HSE06 hybrid DFT run on orthorhombic perovskite rubidium niobate finished: calculated band gap Eg = 3.76 eV
r2SCAN+rVV10 run on CaGeTe2 [R-3m] finished: calculated band gap Eg = 1.75 eV
HSE06 hybrid DFT run on LuCuSeS [P3m1] finished: calculated band gap Eg = 2.13 eV
DFT (PBEsol) run on PaIO6 [R-3] finished: calculated band gap Eg = 2.28 eV
r2SCAN meta-GGA run on Li4Zn3Ge [P-4m2] finished: calculated band gap Eg = 0.00 eV
r2SCAN meta-GGA run on Li2GeSe3 [Cmc21] finished: calculated band gap Eg = 2.02 eV
HSE06 hybrid DFT run on rubidium metazirconate [Cmcm] finished: calculated band gap Eg = 5.20 eV
HSE06 hybrid DFT run on double perovskite LiLa2SbO6 finished: calculated band gap Eg = 6.00 eV
DFT (PBEsol) run on ScTaRu2 [Fm-3m] finished: calculated band gap Eg = 0.00 eV
r2SCAN meta-GGA run on Y2RuIn [Fm-3m] finished: calculated band gap Eg = 0.00 eV
HSE06 hybrid DFT run on germanium(II) fluoride [P212121] finished: calculated band gap Eg = 5.19 eV
HSE06 hybrid DFT run on CsGaF3 [P-3m1] finished: calculated band gap Eg = 6.29 eV